DFT-r2SCAN run on VFe4AlSi2 (space group R-3m) (remark: without LO-TO splitting) finished: highest optical phonon frequency at Γ = 397 cm^-1
DFT-PBEsol run on Al2F4V (space group I4/mmm) (remark: without LO-TO splitting) finished: highest optical phonon frequency at Γ = 593 cm^-1
DFT-r2SCAN run on O2RbY (space group P6_3/mmc) (remark: without LO-TO splitting) finished: highest optical phonon frequency at Γ = 513 cm^-1
Stillinger-Weber (force field) run on Zn2STe (space group P3m1), -2.4% biaxial strain in the (11-20) plane (remark: without LO-TO splitting) finished: highest optical phonon frequency at Γ = 456 cm^-1